Simulation summary

compound  system  functional  remark  result
AlN (P63mc) with C on 1.39% of the Al sites (6.7×10²⁰ cm⁻³)  periodic array of neutral dopants, at the undoped r2SCAN lattice, a competing form, site symmetry 3m  r2SCAN  not checked against measurements  energy relative to the preferred form with site symmetry m 0.28 eV; interatomic distance from C averaged over its first nearest neighbors (1NN) 1.799 Å; min. NN distance of C 1.517 Å; longest bond distance from C to its first coordination shell 2.645 Å; off-site displacement of the carbon atom 0.36 Å; M_tot per dopant 1 μ_B
β-Ga2O3 (space group C2/m) doped with 3.2×10²¹ cm⁻³ P (8.33% substitution on the Ga sublattice)  periodic array of neutral dopants, site beside 4 O, at the undoped r2SCAN lattice, lowest competing form, site symmetry m  r2SCAN  not checked against measurements  energy relative to the preferred form with site symmetry m 0.16 eV; interatomic distance from P averaged over its first nearest neighbors (1NN) 1.865 Å; min. NN distance of P 1.581 Å; longest bond distance from P to its first coordination shell 2.503 Å; off-site displacement of the phosphorus atom 0.07 Å